{"compound": "hydroxylated α-cristobalite SiO2(101) (4.9 OH/nm², single silanols)", "system": "etch step (*O)HfF3 + H2O(g) → *OH + HfF3(OH)(g) (H2O breaking the last Hf-O back bond; once the site has reacted with 2 HF; Hf in place of the reacting Si atom; the site also has a dative bond to *OH), 1.63 nm² cell", "method": "HSE06-D3(BJ)//r2SCAN+rVV10", "remark": "the reference surface relaxed to a lower form", "calculated electronic band gap of the thin slab prior to the step, with surface states included [eV]": 7.76, "vacuum-referenced highest occupied eigenvalue of the slab prior to the step [eV]": -9.44, "energy of the lowest unoccupied state of the initial slab, referenced to vacuum [eV]": -1.68, "calculated thin-slab band gap including surface states after the reaction step and removal of any gaseous product [eV]": 7.59, "E_HOMO of the reacted slab (E_vac = 0, any gas product removed) [eV]": -9.07, "lowest unoccupied energy level of the slab relative to vacuum after the reaction step and removal of any gaseous product [eV]": -1.47}
{"compound": "β-Si3N4(0001) with a mixed termination of 6.0 NH2 nm⁻² and 6.0 NH nm⁻²", "system": "etch step (*N)2SiF2 + PF5(g) → (*N)SiF3 + *N(PF4) (PF5 breaking the Si-N back bond; once the site has reacted with 1 HF; the site also has a dative bond to *NH2), 1.50 nm² cell", "method": "r2SCAN+rVV10", "calculated electronic band gap of the thin slab prior to the step, with surface states included [eV]": 3.88, "calculated thin-slab band gap including surface states after the reaction step and removal of any gaseous product [eV]": 4.22}